Calculated properties

SiGe (Cm), +2.4% uniaxial strain along [010] / DFT-PBEsol (remark: doubtful: the gap is so narrow that the bands may be inverted) / electron effective mass m*: 0.29 m0
Ge<sub>2</sub>Y<sub>2</sub>Te<sub>5</sub> (P-3m1) / rVV10 / electron effective mass m*: 0.18 m0
Sc2Ge2Te5 (P-3m1) / rVV10 / electron effective mass m*: 0.49 m0
Sc5AlN6 (P31m) / DFT-r2SCAN / electron effective mass m*: 0.49 m0
InGa<sub>3</sub>P<sub>2</sub>As<sub>2</sub> (Amm2) / DFT (LDA) / electron effective mass m*: 0.06 m0
In2PI (P-6m2) / LDA (VWN) (remark: doubtful) / electron effective mass m*: 1.56 m0
Mg<sub>3</sub>CdZn<sub>2</sub>Se<sub>6</sub> (P3m1), on the lattice of Mg3CdZn2S6 / DFT-PBEsol / electron effective mass m*: 0.14 m0
α-Si3N4 (P31c), -0.5% biaxial strain in the (0001) plane / GFN1-xTB (tight binding) / electron effective mass m*: 0.91 m0 [experiment: Si3N4 (amorphous): electron mass = 0.5 m_e (film, approximate value)]